Ga$_{2}$SnTe (I$\bar{4}$2d, no. 122); r2SCAN; r2SCAN-calculated ε$_{inf}$ 16.76
SnTeS (P2$_{1}$/c, no. 14); r2SCAN; r2SCAN-calculated ε$_{inf}$ 7.59
Zn3BeTe4 (I-42m); r2SCAN; r2SCAN-calculated ε$_{inf}$ 7.60
chalcopyrite LiGaTe$_{2}$; r2SCAN; r2SCAN-calculated ε$_{inf}$ 6.66